compound & system & method & remark & length of the newly formed Si-H bond in the product [Å] \\
\hline
Si(111), with one H on each top Si atom & etch step (*Si)SiF3 + HF(g) + H2O(g) → *SiH + H2O(g) + SiF4(g) (HF breaking the last Si-Si back bond, with H2O as the proton's relay; once the site has reacted with 2 HF), 1.15 nm² cell & r²SCAN+rVV10 & the product probably lies well above its usual form & 1.51 \\